Simulation summary

Q: What does PBE+D3(BJ) give for GaP (F$\bar{4}$3m) (lattice parameters set to InP values)?
A: The bulk modulus B$_{0}$ is 20 GPa.
In the lab, unstrained GaP (zincblende, F-43m) shows a bulk modulus of 88.7 GPa.

Task: estimate the SevenNet-0 (machine-learned potential) result for rhombohedral KNbO$_{3}$ (initialized in the R3c phase).
Answer: energy difference ΔE with respect to the R3m phase 0.00 meV atom⁻¹